DFT results

Compound & Symmetry & System & Theory & Result \\
\hline
MgGaAsO & Pca21 & - & DFT (PBEsol) & transverse acoustic velocity vT in polycrystalline form 2.742 km/s; Debye temperature from elastic constants 356.9 K \\
tetragonal zircon BiVO4 & - & +4.5% uniaxial strain along [001], other dimensions held & PET-OMAD-S (machine-learned potential) & ΔE vs. the undeformed cell 21.01 meV per atom; uniaxial stress (+ tensile, − compressive) 9.784 GPa \\